Simulation summary

We ran GGA-PBEsol on ordered PbS0.5Se0.5 (space group No. 123) (+1% uniaxial strain along [001]) and found that its unit-cell parameter a is 4.244 Å, its lattice parameter c is 6.062 Å, its crystal density is 7.992 g cm⁻³, its mean nearest-neighbor separation is 3.001 Å, its shortest S–X distance (X in the first shell) is 3.001 Å and its maximum distance from S to its first-shell neighbors is 3.031 Å.